Calculated properties

At the DD-PBE0 on HSE06 geometries level, the Ge_Ga-Va_Ga associate in wurtzite GaN [P6_3mc] (charge -1, spin 1/2, about Cs symmetry, nucleus: Ga with 4 N at 1.95 to 1.96 Å, 2.94 Å from the atom with the most spin) shows a ⁶⁹Ga quadrupole coupling constant of 4.20 MHz and a Voronoi atomic spin population ρ of -0.002 electrons.

According to DD-PBE0 on HSE06 geometries, the F_O-Va_Ga associate in β-Ga2O3 [C2/m] (charge +1, spin 3/2, on the Ga site with 4 O at a mean 1.84 Å and the O site with 3 Ga at a mean 1.91 Å, about Cs symmetry, nucleus: Ga with 6 O at 1.91 to 2.06 Å, 3.42 Å from the atom with the most spin, mean of 2 alike) (remark: the ground state is unsure; the sign means little, as η is near 1) has a ⁶⁹Ga quadrupole coupling constant of 10.9 MHz.

At the DD-PBE0 on HSE06 geometries level, O_i in Ga1 In1 O4 Zn1 [P2/m] (Ga and Zn ordered in rows, charge -1, spin 1/2, about Cs symmetry, nucleus: Ga with 5 O at 1.82 to 2.09 Å, 3.35 Å from the atom with the most spin) (remark: this charge is never the stable one; the state is in doubt) shows a ⁶⁹Ga quadrupole coupling constant of 16.6 MHz and a Voronoi atomic spin population ρ of -0.003 electrons.